AgAlSiTe₂Se₂ (space group P1) by r2SCANh (remark: doubtful: it includes the strain energy of another functional's geometry) => total energy with respect to the C2 configuration with 100% unlike-atom pairs 9.382 meV atom⁻¹